Simulation summary

Au8Cd3 intermetallic (C2/m) / r²SCAN / formation energy: -0.16 eV atom⁻¹